formula & system & theory & remark & result \\
\hline
amorphous SiO₂ with 4.1 OH/nm² & reaction O-H* + HfCpCl3 → O-HfCl3* + CpH (HfCpCl3 = trichloro(cyclopentadienyl)hafnium) at a full inhibitor layer of acetic acid (bound by AcOH + OH* → C2H3O2* + H2O; 3.4 per nm²), less one molecule per cell,, slab cell with a surface area of 1.45 nm² & r2SCAN+rVV10 & one patch of a glass that a learned potential made; the slab has a lower form & Bader charge on the reacting O atom in the transition state -1.49 e; Bader charge on the reacting H atom in the transition state 0.46 e; Bader charge on the reacting Hf atom in the transition state 2.55 e; Bader charge on the reacting C atom in the transition state -0.20 e \\
wurtzite CoO(0001) with 5.7 bridging OH per nm² (a model of cobalt's native oxide) & reaction O-H* + Hf(NMe2)4 → O-Hf(NMe2)3* + HNMe2 (Hf(NMe2)4 = tetrakis(dimethylamido)hafnium) at a full inhibitor layer of acetic acid (bound by AcOH + OH* → C2H3O2* + H2O; 5.7 per nm²), less one molecule per cell,, 1.40 nm² cell & r2SCAN+rVV10 & - & Bader charge on the reacting O atom in the transition state -1.28 e; Bader charge on the reacting H atom in the transition state 0.53 e; Bader charge on the reacting Hf atom in the transition state 2.50 e; Bader charge on the reacting N atom in the transition state -1.22 e \\
amorphous HfO₂ with 6.7 OH/nm² & reaction O-[C6H11]* + MoCl5 → O-MoCl4* + [C6H11]Cl at a full inhibitor layer of 3-hexyne (bound by hexyne + H* → C6H11*; 2.5 per nm²), less one molecule per cell,, slab cell with a surface area of 1.19 nm² & r2SCAN+rVV10 & one patch of a glass that a learned potential made & Bader charge on the reacting O atom in the transition state -1.06 e; Bader charge on the reacting C atom in the transition state -0.30 e; Bader charge on the reacting Mo atom in the transition state 2.26 e; Bader charge on the reacting Cl atom in the transition state -0.53 e \\
adsorbate-free Mo(110) & reaction MoO2Cl2 → MoOCl2* + O* (dissociative adsorption), lateral cell area of 1.12 nm² & r2SCAN+rVV10 & other bonds change too & Bader charge on the reacting O atom in the transition state -1.10 e \\
amorphous TiO₂ with 4.1 OH/nm² & reaction O-[C4H12NSi]* + HfCl4 → O-HfCl3* + [C4H12NSi]Cl* at a full inhibitor layer of bis(dimethylamino)dimethylsilane (bound by SiMe2(NMe2)2 + H* → SiC4H12N* + C2H7N; 2.0 per nm²), slab cell with a surface area of 1.46 nm² & r2SCAN+rVV10 & one patch of a glass that a learned potential made & Bader charge on the reacting O atom in the transition state -1.33 e; Bader charge on the reacting Si atom in the transition state 2.98 e; Bader charge on the reacting Hf atom in the transition state 2.54 e; Bader charge on the reacting Cl atom in the transition state -0.72 e \\
clean (111) surface of bixbyite In₂O₃ & ligand transfer O* + BBr3 → O-BBr2* + Br*, which hands Br to a top In atom (originally bonded to 5 O), A = 1.78 nm² per surface cell & r2SCAN+rVV10 & the saddle covers only a later part of the step & Bader charge on the reacting O atom in the transition state -1.53 e; Bader charge on the reacting In atom in the transition state 1.92 e; Bader charge on the reacting B atom in the transition state 1.95 e; Bader charge on the reacting Br atom in the transition state -0.56 e \\
amorphous Al2O3 with 7.2 OH per nm² & reaction O-H* + Hf(NMe2)4 → O-Hf(NMe2)3* + HNMe2 (Hf(NMe2)4 = tetrakis(dimethylamido)hafnium) at a full inhibitor layer of acetylacetone (enol) (bound by Hacac + OH* → C5H7O2* + H2O; 3.6 per nm²), less one molecule per cell,, 1.11 nm² cell & r2SCAN+rVV10 & an unconfirmed saddle; one patch of a glass that a learned potential made; the slab has a lower form & Bader charge on the reacting O atom in the transition state -1.47 e; Bader charge on the reacting H atom in the transition state 0.53 e; Bader charge on the reacting Hf atom in the transition state 2.50 e; Bader charge on the reacting N atom in the transition state -1.29 e \\
bare Cu₂O(111) surface & reaction HfCl4 → HfCl3* + Cl* (dissociative adsorption), lateral cell area of 1.24 nm² & r2SCAN+rVV10 & the reference surface relaxed to a lower form & Bader charge on the reacting O atom in the transition state -1.23 e; Bader charge on the reacting Cu atom in the transition state 0.56 e; Bader charge on the reacting Hf atom in the transition state 2.53 e; Bader charge on the reacting Cl atom in the transition state -0.60 e \\